Computed values

With r2SCAN+rVV10, we obtain for the (210) surface of Zn₃MgSe₄ [P4̄3m, No. 215] a surface energy per unit area of 0.73 J/m². With r2SCAN, we obtain for the (112̄0) surface of Fe₃Ta₂Ge [R3̄m, No. 166] a surface energy per unit area of 2.57 J/m². With r2SCAN, we obtain for the (010) surface of Li₂SiS₃ [Cmc2₁, No. 36] a surface energy per unit area of 0.39 J/m². With r2SCAN, we obtain for the (011̄5) surface of ZnMgLi₃ [R3m, No. 160] a surface energy per unit area of 0.67 J/m². Calculations on the (100) surface of ZnCu₂SiTe₂Se₂ [Fmm2, No. 42] with r2SCAN+rVV10 yield a surface energy per unit area of 0.65 J/m². With r2SCAN+U, we obtain for the (100) surface of spinel ZnFe2O4 [Fd-3m] (remark: may be polar) a surface energy per unit area of 1.53 J/m². Calculations on the (102) surface of ZnCdHg₂S₄ [I4̄2m, No. 121] with r2SCAN+rVV10 yield a surface energy per unit area of 0.48 J/m². Calculations on the (10-11) surface of NaGeSbTe3 [P3m1] with r2SCAN yield a surface energy per unit area of 0.23 J/m². With r2SCAN, we obtain for the (101) surface of Bi₂ZnCa [I4/mmm, No. 139] a surface energy per unit area of 0.42 J/m². With r2SCAN, we obtain for the (112̄0) surface of Co₃Fe₂Si [P3̄m1, No. 164] a surface energy per unit area of 2.47 J/m². Calculations on the (110) surface of Sc₂CaTe₄ [P2/m, No. 10] with r2SCAN yield a surface energy per unit area of 0.44 J/m². Calculations on the (111) surface of Bi₃La₄Se [P2/c, No. 13] with r2SCAN+rVV10 yield a surface energy per unit area of 0.85 J/m².